Computed values

Crystal  Theory  Remark  Result
SrHBr(001) (P4/nmm)/ZnSnAs2(100) (I-42d)  r2SCAN+rVV10  -  work of separation 0.34 J/m^2; closest atomic contact across the interface 2.91 angstrom; interfacial dipole shift 0.13 eV
β-Al0.25Ga1.75O3/β-Ga2O3 heterojunction on a (−201) β-Al0.75Ga1.25O3 substrate  a dielectric-dependent hybrid + SOC  this method failed a lab check: barrier for holes  band offset VBM(first layer) − VBM(second layer) -0.034 eV
Re(0001) on Zr-ended SrZrO3(101) (orthorhombic perovskite structure)  r2SCAN+rVV10  this method failed a lab check: a work of adhesion's change between two substrates  work of separation 1.52 J/m^2; effective work of adhesion min(W_sep, 2γ_metal) 1.52 J/m^2; equilibrium contact angle 122 degrees
HfC on AlN(10-10)  r2SCAN meta-GGA  -  specific interface energy γi 2.77 J/m^2
Pnma TiSi(210) on P42/mnm SnO2(100)  r2SCAN+rVV10 with HSE06 band edges  this method failed a lab check: a barrier's change between two metals on one substrate  Schottky barrier Φn -0.42 eV; Schottky barrier Φp 3.28 eV
Cd/AlAs(001) metal-semiconductor junction  r2SCAN with HSE06 band edges  this method failed a lab check: a barrier's change between two contacts on one III–V crystal; this method failed a lab check: a barrier's change between two nitrides or other such compounds on Si or Ge  Schottky barrier Φn 1.38 eV; Schottky barrier Φp 0.61 eV
La on GaN(0001)  r2SCAN meta-GGA  -  specific interface energy γi -0.53 J/m^2
MgGeP2(110) (I-42d)/AgGaS2(110) (I-42d) stack, fit 2  r2SCAN+rVV10 with dielectric-dependent hybrid r2SCAN band edges  this method missed its lab check  band offset VBM(film) − VBM(substrate) 0.66 eV; band offset CBM(film) − CBM(substrate) 0.27 eV
crystalline Ru in contact with a-ZrO2, interfacial oxygen 7 nm⁻²  r2SCAN meta-GGA  a learned potential made the glass  metal work function after separation from the dielectric 6.198 eV; unrelaxed Wad 1.839 J/m^2
InGaN2(010) (Pmc2_1) [wurtzite (10-10)]/CdO(100) (Fm-3m) stack  r2SCAN+rVV10 with HSE06 band edges  -  band offset VBM(film) − VBM(substrate) 0.93 eV; band offset CBM(film) − CBM(substrate) 1.65 eV
Be on InAlP2(001)  r2SCAN with HSE06 band edges  this method failed a lab check: a barrier's change between two contacts on one III–V crystal; this method failed a lab check: a barrier's change between two nitrides or other such compounds on Si or Ge  Schottky barrier Φn 0.85 eV; Schottky barrier Φp 1.38 eV
TaRh3/β-Ga2O3(100) metal-semiconductor junction  r2SCAN with HSE06 band edges  this method failed its lab check  Schottky barrier Φn 0.63 eV; Schottky barrier Φp 3.56 eV